{"compound": "amorphous InGaZnO4 (cooled at 270 K/ps)", "system": "O atom (bonded to 2 In and 2 Ga; 3.27 Å from the defect) at an O vacancy holding two H (charge 0; as two H on metals; the missing O was bonded to 2 Ga and 1 Zn; nearest metals Zn at 1.8 Å, Ga at 2.0 Å, Ga at 2.2 Å, In at 3.6 Å and Zn at 3.7 Å)", "method": "LAK on r²SCAN geometries", "remark": "such values missed their lab check; a learned potential made the glass; includes a lasting rearrangement of the glass", "quadrupole coupling C_Q of ¹⁷O [MHz]": 1.30}